rhombohedral GdNiSn4Ge2 (#166) / MACE-MPA-0 (machine-learned potential) (remark: without LO-TO splitting) / highest Γ-point phonon frequency: 180 cm⁻¹
tetragonal MnCo2Ga3 (#123) / PET-OMat-S (machine-learned potential) (remark: without LO-TO splitting) / highest Γ-point phonon frequency: 246 cm⁻¹
tetragonal Co5PbGe (#123) / HSE (remark: doubtful: the cell isn't fully relaxed; without LO-TO splitting) / highest Γ-point phonon frequency: 260 cm⁻¹
hexagonal Mo4AlGeC2 (#187) / PET-OMat-S (machine-learned potential) (remark: without LO-TO splitting) / highest Γ-point phonon frequency: 569 cm⁻¹
Sc5Ag4Sn (P4/mmm) / PET-OMat-S (machine-learned potential) (remark: without LO-TO splitting) / highest Γ-point phonon frequency: 204 cm⁻¹
orthorhombic Sc2Pt3Pd3 (#47) / SevenNet-l3i5 (machine-learned potential) (remark: without LO-TO splitting) / highest Γ-point phonon frequency: 260 cm⁻¹
tetragonal MgCoAu2B (#123) / GGA-PBEsol (remark: without LO-TO splitting) / highest Γ-point phonon frequency: 635 cm⁻¹
Mn2Fe3Ni5 (P4/mmm) / MACE-MPA-0 (machine-learned potential) (remark: without LO-TO splitting) / highest Γ-point phonon frequency: 254 cm⁻¹
MoIr5 (Cmmm) / PET-OMat-S (machine-learned potential) (remark: without LO-TO splitting) / highest Γ-point phonon frequency: 227 cm⁻¹
cubic Hf5SnN8 (#216) / GGA-PBEsol (remark: without LO-TO splitting) / highest Γ-point phonon frequency: 783 cm⁻¹
triclinic C18H12ClN3O3 (#2), external pressure of 8 GPa / rVV10 (remark: without LO-TO splitting) / highest Γ-point phonon frequency: 3301 cm⁻¹
tetragonal TiIr2Al5 (#139) / MACE-MPA-0 (machine-learned potential) (remark: without LO-TO splitting) / highest Γ-point phonon frequency: 330 cm⁻¹